Computed values

Dy<sub>2</sub>O<sub>3</sub> [Ia-3], substitutional Zn impurity at the Dy site, 8a site, CN = 6 (O), d<sub>avg</sub> = 2.28 Å by DFT-r2SCAN (remark: this charge state isn't settled) => zinc Bader net charge at a total defect charge of +1 1.44 e, zinc Bader net charge at a total defect charge of -1 1.34 e, zinc Bader net charge at a total defect charge of -3 0.14 e